Calculated properties

We ran DD-r²SCANH with spin-orbit coupling on rhombohedral Mg$_{4}$TeSe$_{3}$ (R3m) and found that its energy by which the lowest direct gap exceeds the band gap with the DD-r2SCANH functional is 0.00 eV.
We ran r²SCAN with the coupling to phonons on ThNbC2 (R-3m) and found that its electronic specific heat coefficient γ calculated with r2SCAN is 6.18 mJ/(mol K²).
We ran r²SCAN on a tetragonal ErCoC(101) slab (P4$_{2}$/mmc) and found that its workfunction is 3.06 eV.
When orthorhombic Ba$_{5}$Zn$_{6}$ (Cmmm) is calculated with r²SCAN+rVV10, the calculated band-gap energy is 0.00 eV.
We ran r²SCAN on tetragonal Nb$_{2}$RuB$_{2}$ (P4/mnc) and found that its calculated band-gap energy is 0.00 eV.
We ran r²SCAN on trigonal Sc$_{3}$N$_{2}$S (P-3m1) and found that its magnetic moment per atom is 0.00 μB/atom.
We ran GGA-PBEsol on Ca2InTaO6 (P21/c) (remark: without LO-TO splitting) and found that its highest-frequency Γ mode without LO–TO splitting is 776 cm^-1.
When hexagonal Tl$_{3}$Pb (P6$_{3}$/mmc) is calculated with r²SCAN, the ρ is 11.17 g cm⁻³, the energy relative to competing phases is 17 meV atom⁻¹, the cohesion energy is 2.25 eV/atom and the electronic density of states at the Fermi level N(E$_{F}$) is 0.53 per eV per atom.
We ran r²SCAN+rVV10 on triclinic Cs$_{12}$S$_{3}$I$_{5}$ (P-1) and found that its magnetic moment per atom is 0.00 μB/atom.
We ran HSE06, of the electrons alone, at long wavelengths on tetragonal Zn$_{2}$GeSiAs$_{4}$ (I-4) and found that its birefringence Δn is 0.044 and its optical refractive index is 3.329.
We ran HSE on monoclinic ScNbO$_{2}$(SeO$_{3}$)$_{2}$ (P2$_{1}$/c) and found that its magnetic moment per atom is 0.00 μB/atom.
We ran r²SCAN on hexagonal BaSn$_{3}$O$_{4}$ (P-62c) and found that its κ$_{L}$ along a at 300 K (BTE, r2SCAN) is 1.84 W/(m·K), its b-axis lattice thermal conductivity at 300 K from the Boltzmann transport equation with r2SCAN is 1.84 W/(m·K), its lattice thermal conductivity along the c axis at 300 K (BTE, r2SCAN) is 6.92 W/(m·K), its cutoff MFP giving half of the total lattice thermal conductivity at 300 K by the BTE with the r2SCAN meta-GGA is 40.8 nm, its r2SCAN-BTE orientationally averaged lattice thermal conductivity at 300 K in the isotopically pure limit is 3.58 W/(m·K) and its four-phonon (4ph) share of scattering among the phonons responsible for heat transport at 300 K from the Peierls–Boltzmann equation in r2SCAN is 6.6 %.
We ran r²SCAN on a tetragonal Fe$_{5}$Al$_{2}$B(001) slab (I4/mcm) and found that its workfunction is 4.37 eV.
We ran r²SCAN on a cubic In$_{2}$Ge$_{2}$O$_{7}$(111) slab (Fd-3m) (remark: may be polar) and found that its surface energy γ is 1.65 J/m^2.
When hexagonal DyCuSn (P6$_{3}$mc) is calculated with r²SCAN, the ratio of the two largest principal plasma energies (smaller/larger) is 1, the solar absorptivity of a planar surface is 50 %, the luminous transmittance in daylight (10 nm film) is 17 %, the plasmonic FOM (−Re ε/Im ε) at 250 nm is 0.39, the reflectance R at λ = 250 nm is 52 % and the polarised reflectance contrast ΔR at 250 nm is 6 points.
We ran r²SCAN+DMFT at 600 K with no U on the anions on Ti3O2 (R-3c) and found that its optical spectral weight ratio SW_DMFT/SW_band (0.5 eV cutoff) is 106 %, its visible light transmittance of a 10 nm metal film (DMFT) is 23 %, its solar-weighted absorptance of a smooth, flat surface from dynamical mean-field theory is 43.1 %, its optical absorption coefficient α at λ = 5000 nm (DMFT) is 16.0 per μm, its reflectivity at 5000 nm (DMFT) is 72 % and its calculated paramagnetic-state gap in the dynamical mean-field theory calculation of optical properties is 0.0 eV.
We ran HSE06, of the electrons alone, at long wavelengths on orthorhombic ZnHf$_{2}$O$_{5}$ (Cmcm) and found that its birefringence Δn is 0.039 and its optical refractive index is 1.908.
When trigonal CaPtTeO$_{6}$ (P312) is calculated with r²SCAN, the heat of formation is -1.57 eV/atom.
When cubic TaV$_{3}$ (Fm-3m) is calculated with r²SCAN, the shear modulus is 61 GPa and the elastic modulus is 161 GPa.
We ran r²SCAN on a hexagonal SmRhSn(20-21) slab (P-62m) and found that its surface energy γ is 1.21 J/m^2.
When tetragonal MnRhZn$_{6}$ (P4/mmm) is calculated with r²SCAN, the V/N is 13.6 Å³/atom.
We ran r²SCAN on hexagonal HfTi$_{6}$Sn$_{4}$ (P-6m2) and found that its heat of formation is -0.26 eV/atom.
When orthorhombic Ru$_{3}$Rh$_{5}$ (Pmm2) is calculated with r²SCAN, the calculated band-gap energy is 0.00 eV.
When tetragonal Ba$_{5}$SbI$_{4}$ (I4/m) is calculated with r²SCAN+rVV10, the magnetic moment per atom is 0.00 μB/atom.